First-principles data

formula; space group; system; theory; result
Na2ZnHfO4; C2/m; +1.2% shear strain between [010] and [100]; PBE; "strain-induced change in total energy 0.251 meV per atom; τ 0.554 GPa"
LuYAl2O6; Imm2; -; r²SCAN; ε_s 26